GAM predicts that the neutral point defect Bᵢ in Nb₂FeB₂ (P4/mbm, No. 127) (30-atom supercell) has a density of states within about 0.4 eV of the Fermi level of 0.392 states/eV per atom, a spin polarisation near the Fermi level of 1.93 %, a net spin moment of the cell of 11.92 μB and a largest spin moment on one atom of 2.309 μB.

r2SCAN predicts that Pd substituting for Ta in L12 TaRh3 (Pm-3m) (1 in 8) has a lattice constant a of 3.861 Å, a mean distance from the doped site to its 12 nearest neighbours of 2.743 Å and a change in volume per atom of -0.185 %.

HISS gives the point defect Hg_B in Mg₃BN₃ (P4/mmm, No. 123) (1 out of 8) a computed gap between filled and empty levels of 0.000 eV.

PBEsol predicts that EuZnCuGa2 (I212121) has a mean distance from Zn to its 4 nearest neighbours of 2.508 Å.

r2SCAN predicts that InGa3N2As2 (Cmm2) has a lattice constant a of 7.272 Å, a lattice constant b of 7.443 Å and a lattice constant c of 5.193 Å.

mTASK gives TaSe2 (Cm) a density of states within about 0.4 eV of the Fermi level of 0.496 states/eV per atom.

r2SCAN+rVV10 gives a (001) slab of Na₅InO₄ (Pmmn, No. 59) (thickness t = 10.9 Å) an electron affinity of 3.0 eV.

HSEsol gives a sheet of YHBrI (R3m) (1 layer) (remark: doubtful) an ionization potential of 6.9 eV.

SCAN0 predicts that F substituting for O (site 2 of 3) in RbSO2H (C2/m) (1 in 16) (remark: doubtful) has a computed widest gap near the Fermi level of 3.385 eV.

HSE06 predicts that the point defect Ge_Zn in chalcopyrite ZnSiAs₂ (1 out of 10) has a lattice constant a of 5.674 Å, a lattice constant c of 10.92 Å, a mean distance from the doped site to its 4 nearest neighbours of 2.639 Å and a change in volume per atom of 1.417 %.

r2SCAN+SOC gives the (100) surface of SrRhGa3 (I4mm) (8.7 Å film) a work function of 3.4 eV.

optB88-vdW predicts that Cd8Se5Te3 (Pm) has a computed gap between filled and empty levels of 0.164 eV.